First-principles data

Task: estimate the r²SCAN result for LiScO2 in I41/amd.
Answer: root-mean-square displacement of Li along one axis at 298 K 0.150 Å, root-mean-square displacement of Sc along one axis at 298 K 0.063 Å and root-mean-square displacement of O along one axis at 298 K 0.076 Å

Q: What does r²SCAN give for Zr₅AgSn₃ in No. 193?
A: The root-mean-square displacement of Zr along one axis at 298 K is 0.089 Å, the root-mean-square displacement of Ag along one axis at 298 K is 0.132 Å and the root-mean-square displacement of Sn along one axis at 298 K is 0.085 Å.

Q: What does r²SCAN+rVV10 give for RbCdAuS₂ in No. 54?
A: The root-mean-square displacement of Rb along one axis at 298 K is 0.177 Å, the root-mean-square displacement of Cd along one axis at 298 K is 0.161 Å, the root-mean-square displacement of Au along one axis at 298 K is 0.155 Å and the root-mean-square displacement of S along one axis at 298 K is 0.151 Å.

Q: What does r²SCAN give for BaSiTeO6 in P312?
A: The root-mean-square displacement of Ba along one axis at 298 K is 0.089 Å, the root-mean-square displacement of Si along one axis at 298 K is 0.067 Å, the root-mean-square displacement of Te along one axis at 298 K is 0.061 Å and the root-mean-square displacement of O along one axis at 298 K is 0.081 Å.